DFT results

[r²SCAN on HSE06 geometries] MgO (Fm3̄m, cubic), Ti-vacancy pair (Ti_Mg–V_Mg), charge +2, spin 1, about C2v symmetry, nucleus: Mg with 6 O at 2.06 to 2.13 Å, 2.13 Å from the atom with the most spin (remark: HSE06, which gave the structure, may spread the hole too far; the isotropic part lacks core polarization): ²⁵Mg isotropic hyperfine coupling constant = 1.69 MHz, ²⁵Mg axial hyperfine parameter b (A∥ = a + 2b) = 0.06 MHz
[DD-PBE0 on HSE06 geometries] monoclinic HfO₂ (P2₁/c, monoclinic), Mg-S pair (Mg_Hf–S_O), charge -1, spin 1/2, on the O site with 3 Hf at a mean 2.08 Å, about C1 symmetry, nucleus: Mg with 4 O at 1.95 to 2.21 Å and 1 S at 2.36 Å, part of the defect, 2.36 Å from the atom with the most spin (remark: this charge is never the stable one; the isotropic part lacks core polarization): ²⁵Mg isotropic hyperfine coupling constant = -0.87 MHz, ²⁵Mg axial hyperfine parameter b (A∥ = a + 2b) = -0.44 MHz